First-principles data

CuCoNiS4 (space group Imma), neutral Cu vacancy, 28-atom cell / TM / electronic density of states near the Fermi level (within about 0.4 eV) 0.420 states/eV per atom
Hf6RhSn2 (space group P-62m), neutral Hf_Sn, 27-atom supercell / HSE06 / electronic density of states near the Fermi level (within about 0.4 eV) 0.620 states/eV per atom
SbScSr (space group P4/nmm) / r2SCAN / electronic density of states near the Fermi level (within about 0.4 eV) 0.953 states/eV per atom
Ni2SiSr (space group Pmmn), neutral Si_Ni, 32-atom supercell / LDA / electronic density of states near the Fermi level (within about 0.4 eV) 0.510 states/eV per atom